With DFT-PBEsol, we obtain for the (11-20) Cd2SSe surface (R-3m) (5.9 Å film) a work function Φ of 5.03 eV. With DFT (LDA), we obtain for a 2D sheet of SnSTe a work function Φ of 4.99 eV. With DFT-PBE, we obtain for the (110) surface of ScNbSi2 (Pmn21) (9.8 Å film) a work function Φ of 4.05 eV. With DFT-PBE, we obtain for the (11-20) FeSb surface (P63/mmc) (6.0 Å film) a work function Φ of 4.44 eV. With r2SCAN+rVV10, we obtain for a 2D sheet of Fe2SSe (P21/m) (2 layers) (remark: doubtful) a work function Φ of 4.76 eV. With DFT-PBE, we obtain for the (11-20) Ni2AsI surface (P-6m2) (7.5 Å film) a work function Φ of 4.61 eV. Calculations on a slab model of the (10-10) surface of NbMo2 (about 12 Å thick ({211} on the underlying cubic axes), with Re for the outermost Mo) with DFT (LDA) yield a work function Φ of 4.72 eV. Calculations on the (10-10) surface of Ti2CN (R-3m) (4.3 Å film) with DFT-PBEsol yield a work function Φ of 4.03 eV. With DFT-PBE, we obtain for the (11-20) HfC surface (P63mc) (9.4 Å film) a work function Φ of 3.05 eV. Experiment gives HfC (Fm-3m) a work function of 3.4 eV. With DFT-PBE, we obtain for the (0001) ScCd3 surface (P63/mmc) (9.8 Å film) a work function Φ of 3.84 eV. With PBE+U, we obtain for the (11-20) PtCoO2 surface (R-3m) (8.4 Å film) a work function Φ of 4.64 eV. Calculations on the (001) fcc Co surface (15.6 Å film) with DFT-PBEsol yield a work function Φ of 4.77 eV. Experiment gives Co (fcc, Fm-3m) a work function of 5 eV. With DFT (LDA), we obtain for the (0001) surface of MoSnSi (P3212) (11.7 Å film) a work function Φ of 4.48 eV. Calculations on the (100) HfTiCu2Ge2 surface (I4mm) (3.7 Å film) with DFT-PBEsol yield a work function Φ of 4.22 eV. With PBEsol+D3(BJ), we obtain for a (100) slab of khatyrkite (Al2Cu) (9.1 Å film) a work function Φ of 4.14 eV. Calculations on the (110) surface of PbGe (F-43m) (18.2 Å film) with DFT-PBE yield a work function Φ of 4.28 eV. With PBEsol+D3(BJ), we obtain for the (0001) hcp Cd surface (7.9 Å film) a work function Φ of 4.10 eV. In the lab, Cd (P63/mmc) shows a work function of 4.22 eV (relatively uncertain, contact potential difference). Calculations on the (10-10) Zr3C2N surface (P-31m) (9.7 Å film) with DFT-PBEsol yield a work function Φ of 3.31 eV. With DFT (LDA), we obtain for the (100) KZn2Ga2 surface (P4/nmm) (4.4 Å film) a work function Φ of 2.88 eV. Calculations on a (001) slab of VO2(R) (8.2 Å film) with PW91 yield a work function Φ of 4.66 eV. When VO2 (P21/c) is measured, the work function is 4.81 eV. Calculations on the (110) CsCl-type MgAu surface (11.5 Å film) with DFT-PBEsol yield a work function Φ of 4.18 eV. With DFT-PBEsol, we obtain for the (010) Ag2CuSn surface (P21/m) (9.1 Å film) a work function Φ of 4.60 eV. With DFT-PBEsol, we obtain for the (0001) dhcp Al surface (4.7 Å film) a work function Φ of 4.20 eV. In experiments on Al (Fm-3m), the work function is 4.2 eV (average value). Calculations on the (110) CeTe surface (Pm-3m) (8.0 Å film) with DFT (LDA) yield a work function Φ of 3.10 eV.